crystal & symmetry & case & method & result & experiment \\
\hline
AgNiI$_4$ & C2 & shear strain of +4.5% between the [010] and [100] directions & GAM & highest spin moment of any atom 1.157 μB & - \\
Mn2GaAl & P4/mmm & - & DFT (r2SCAN) & magnetic moment 1.7 μ_B/atom & - \\
La2SiO5 & C2/c & +3% biaxial strain in the (001) plane & DFT (PBEsol) & volume per atom 17 Å3/atom & - \\
MnAl$_2$ & P4/mmm & - & DFT (PBEsol) & theoretical density 3.870 g/cm^3; mean nearest-neighbour distance 2.483 Å; a-axis lattice constant 4.203 Å; c-axis length 2.644 Å; mean Al-site bond distance (CN = 15) 3.133 Å & - \\
A-type gadolinia & - & +0.8% (11$\bar{2}$0) biaxial strain & DFT (PBEsol) & a-axis lattice constant 3.721 Å; c-axis length 5.881 Å; theoretical density 8.607 g/cm^3; mean nearest-neighbour distance 2.299 Å; shortest bond length from Gd to its first coordination sphere 2.230 Å; longest center-to-vertex distance in the Gd coordination polyhedron 2.614 Å & unstrained Gd2O3 (Ia-3): density 7.4 g/cm³ (approximate) \\
SrScS$_2$ & R$\bar{3}$m & at the lattice parameters of CaScS$_2$ & DFT (r2SCAN) & elastic constant C$_{13}$ 84.78 GPa; elastic constant C$_{33}$ 171.7 GPa; elastic constant C$_{44}$ 91.84 GPa; isotropic Poisson ratio (VRH) 0.263; v$_L$ (polycrystal) 6.810 km s⁻¹; speed of sound (shear waves, polycrystal) 3.863 km s⁻¹ & - \\
CaCo$_2$Ga$_2$ & I4/mmm & - & hybrid DFT (HSE06) & calculated electronic band gap 0.0 eV & - \\
CeCu2BiO2Se2 & P4mm & - & PBEsol+U & magnetic moment 0.1 μ_B/atom & - \\
carbonyl sulfide & R3m & under 1.5 GPa pressure & HSE06+D3 & minimum optical phonon frequency ω$_{min}$ at the Γ point (imaginary modes negative) 119.9 1/cm & - \\
Ni$_2$Co$_3$RuSi$_4$ & Pmm2 & - & GFN1-xTB (tight binding) & volume per atom 13 Å3/atom & - \\
VMo$_2$S$_4$ & C2/m & under uniaxial strain of +2.4% in the [001] direction, other dimensions fixed & SevenNet-l3i5 (machine-learned potential) & total energy per atom referenced to zero strain 4.884 meV/atom; σ$_{uniaxial}$ (tensile > 0) 3.887 GPa & - \\
Sc$_6$AlGaN$_8$ & C2 & - & DFT (r2SCAN) & enthalpy of formation -1.8 eV per atom & - \\